Si2Cl6* -> 2 SiCl3* on Si-terminated tetragonal MoSi2(112) by r2SCAN+rVV10//rev-vdW-DF2 (remark: not checked against measurements) -> reaction energy (each species adsorbed separately) -1.85 eV
clean TiN(100), reaction SiH2I2 → SiH2I* + I*, lateral cell area: 1.16 nm² by r2SCAN+rVV10 (remark: not checked against measurements) -> reaction energy (from the separated reactants to the adsorbed products) -2.47 eV
Al(CH3CH(CH2)CH3)(acac)* → Al(CH3CH(CH2)CH3)* + acac* on Al/Ir-terminated IrAl(110), acac: acetylacetonate by optB88-vdW//rev-vdW-DF2 (remark: this method puts whole depositions too far uphill) -> reaction energy (each species adsorbed separately) 1.00 eV
cyclo[C(C)CCC(C)CHCH]_ad → CCCHCHC(C)CC_ad on the (10-15) surface of Ru by r2SCAN+rVV10//rev-vdW-DF2 (remark: not checked against measurements) -> reaction energy (each species adsorbed separately) -0.59 eV